At the r²SCAN level, the (11-20) surface of Al2AsBi (space group R3m) (8.5 Å film) shows a VBM depth below vacuum of 4.9 eV.
At the PBE level, a (11-20) slab of Hg5S3Te2 (space group No. 160) (6.6 Å film) shows a VBM depth below vacuum of 5.5 eV.
According to HSE06@PBE, a (11-20) slab of GaAl2PAs2 (space group No. 156) (5.9 Å film) has a VBM depth below vacuum of 5.8 eV.
At the PBEsol level, an ultrathin sheet of SnGeC2 shows a VBM depth below vacuum of 4.8 eV.
According to PBE, a (11-20) slab of LiZnSb (space group No. 186) (6.5 Å film) has a VBM depth below vacuum of 4.4 eV.
At the SCAN level, a (0001) slab of corundum-type Ga2O3 (6.7 Å film) shows a VBM depth below vacuum of 7.3 eV.
According to PBE+D3(BJ), a (11-20) slab of MgZn2O3 (space group No. 156) (6.5 Å film) has a VBM depth below vacuum of 5.8 eV.
At the PBE+D3 level, an ultrathin sheet of InGaSe2 (space group No. 186) (1 layer) (remark: doubtful) shows a VBM depth below vacuum of 5.9 eV.
According to r2SCAN+D3(BJ), a sheet of In2TeSe (space group R3m) (3 layers) (remark: doubtful) has a VBM depth below vacuum of 5.0 eV.
According to LAK, a (11-20) slab of SnGe2SeTe2 (space group No. 156) (8.4 Å film) has a VBM depth below vacuum of 4.9 eV.
According to LAK, a (110) slab of chalcopyrite AgInSe2 (space group No. 122) (4.4 Å film) has a VBM depth below vacuum of 6.1 eV.
According to PBE, an ultrathin sheet of BP (space group No. 194) (1 layer) has a VBM depth below vacuum of 5.0 eV.
According to PBE+D4, a (11-20) slab of Al2PAs (space group No. 160) (5.9 Å film) has a VBM depth below vacuum of 5.4 eV.
At the HSE06 level, a (110) slab of cubic AlP (7.7 Å film) shows a VBM depth below vacuum of 6.3 eV.
According to vdW-DF-cx, a (100) slab of matlockite-type BaFCl (11.1 Å film) has a VBM depth below vacuum of 5.9 eV.
According to PBEsol, the (010) surface of Ge2Sb2Te5 (space group Cm) (6.0 Å film) has a VBM depth below vacuum of 4.4 eV.
According to PBEsol, a sheet of MoSSe (space group P-3m1) (5 layers) (remark: doubtful) has a VBM depth below vacuum of 4.5 eV.
At the PBEsol level, a (10-10)-oriented film of CdSe (about 11 Å thick) shows a VBM depth below vacuum of 5.6 eV.
According to PBE+U, a Co dopant on a Cr site (Co(Cr)) in a sheet of Cr2F3Cl3 (25% Co) (remark: doubtful) has a VBM depth below vacuum of 7.5 eV.
According to HSE06, a (010) slab of SnGeTe2 (space group No. 8) (6.4 Å film) has a VBM depth below vacuum of 4.7 eV.
According to PBEsol, a (110) slab of NaCl-type BaO (9.8 Å film) has a VBM depth below vacuum of 2.7 eV. Measurements on BaO (Fm-3m) find an ionisation energy of 5 eV (photoemission threshold).
At the HSE06 level, the (110) surface of PdF4 (space group I41md) (9.3 Å film) shows a VBM depth below vacuum of 10.3 eV.
According to HSE06@PBE, a (110) slab of rocksalt AgCl (space group No. 225) (9.6 Å film) has a VBM depth below vacuum of 6.6 eV. Experimentally, AgCl (Fm-3m) has an ionisation energy of 6 eV (photoemission threshold).
At the PBEsol level, a (11-20) slab of Mg2Cl3Br (space group No. 187) (6.5 Å film) shows a VBM depth below vacuum of 6.7 eV.
At the LDA level, the (001) surface of GeSiO4 (space group P21) (7.0 Å film) shows a VBM depth below vacuum of 8.1 eV.
According to r²SCAN, a (11-20) slab of SrZn2Sb2 (space group No. 164) (4.5 Å film) has a VBM depth below vacuum of 4.4 eV.
According to PBEsol, a (10-10) slab of PbCa2F6 (space group No. 164) (6.8 Å film) has a VBM depth below vacuum of 6.9 eV.
According to LDA, the (11-20) surface of rhombohedral Al4C3 (space group R-3m) (8.3 Å film) has a VBM depth below vacuum of 4.9 eV.
At the LDA level, the (11-20) surface of Si2CGe (space group P3m1) (6.8 Å film) shows a VBM depth below vacuum of 4.8 eV.
According to LDA, a (11-20) slab of Si3GeSn2 (space group No. 156) (6.3 Å film, hydrogen-capped) has a VBM depth below vacuum of 4.7 eV.
At the PBEsol level, the (001) surface of LiAgF4 (space group P21/c) (8.1 Å film) shows a VBM depth below vacuum of 8.8 eV.
According to PW91, the (110) surface of rock-salt TlBr (space group Fm-3m) (9.3 Å film) has a VBM depth below vacuum of 5.4 eV.